Calculated properties

HSEsol run on Al2Se3 [No. 1] finished: calculated least direct gap = 3.01 eV, density = 3.94 g/cm³; vs expt.: Al2Se3 (defect wurtzite, P63mc): density = 3.91 g/cm³; Al2Se3 (wurtzite, P63mc): band gap = 3.1 eV (298 K)
HSE06 hybrid DFT run on BrCl3InK3 [No. 221] finished: calculated least direct gap = 3.14 eV
HSE06 hybrid DFT run on NaO2Tl [No. 166] finished: calculated least direct gap = 2.00 eV
HSE06 hybrid DFT run on AgAu3O4 [No. 12] finished: calculated least direct gap = 1.95 eV
r²SCAN+U run on perovskite CrO3Sc finished: calculated least direct gap = 2.90 eV
r²SCAN+rVV10 run on CdHgTe4Zn2 [No. 82] finished: calculated least direct gap = 0.97 eV
HSE06 hybrid DFT run on BaMgZnBi2 [P2/m] finished: calculated least direct gap = 0.37 eV
GGA-PBE run on LaCuSe2 [P21/c] finished: calculated least direct gap = 0.86 eV
r²SCAN+rVV10 run on Cs4RaU3O12 [Cm], no spin finished: calculated least direct gap = 2.04 eV
HSE06 hybrid DFT run on CsF6NaNi2 [No. 38] finished: calculated least direct gap = 6.18 eV
r²SCAN+rVV10 run on O3TiV [No. 148] finished: calculated least direct gap = 0.77 eV
HSEsol run on Ag2Se4SrTi [No. 23] finished: calculated least direct gap = 0.61 eV, density = 5.53 g/cm³